## ordered Ag<sub>3</sub>In<sub>0.5</sub>Al<sub>0.5</sub> (11-20) (R-3), 7.6 Å film
DFT (LDA) results
DOS near E<sub>F</sub> (about ±0.2 eV): 0.349 states/eV per atom

## Ge1 La1 N1 Ru2 (100) (Cmcm), 7.9 Å film
DFT-PBEsol results
DOS near E<sub>F</sub> (about ±0.2 eV): 0.761 states/eV per atom

## MnS2 (P-3m1), sheet, 2 layers
DFT (LDA) results
DOS near E<sub>F</sub> (about ±0.2 eV): 0.585 states/eV per atom
spin polarization P close to the Fermi level: -24.05 %
largest on-site spin moment: 2.284 μ_B
magnetocrystalline anisotropy energy E<sub>MCA</sub> (positive favors an easy axis): -0.077 meV atom⁻¹
areal magnetocrystalline anisotropy energy density of the film (easy axis positive): -0.859 mJ/m²
orbital moment m<sub>orb</sub> of the most strongly magnetic element: -0.005 μ_B

## Ni2 Pd1 Pt1 (11-20) (R-3m), 6.7 Å film
DFT-PBEsol results
DOS near E<sub>F</sub> (about ±0.2 eV): 1.574 states/eV per atom
spin polarization P close to the Fermi level: -64.26 %
largest on-site spin moment: 0.889 μ_B

## Bi1 Hf1 Mg1 (100) (P4/nmm), 8.7 Å film
DFT-PBEsol results
DOS near E<sub>F</sub> (about ±0.2 eV): 0.393 states/eV per atom

## Ge2 Ru1 Sc6 (P-62m)
DFT-HSE06 results
DOS near E<sub>F</sub> (about ±0.2 eV): 0.582 states/eV per atom

## In1 Ir8 (110) (I4/mmm), 11.6 Å film
DFT-r2SCAN results
DOS near E<sub>F</sub> (about ±0.2 eV): 1.150 states/eV per atom

## Co4 Ir1 (101) (I4/m), 8.9 Å film
SCAN+rVV10 results
DOS near E<sub>F</sub> (about ±0.2 eV): 0.689 states/eV per atom
spin polarization P close to the Fermi level: -49.11 %
largest on-site spin moment: 2.152 μ_B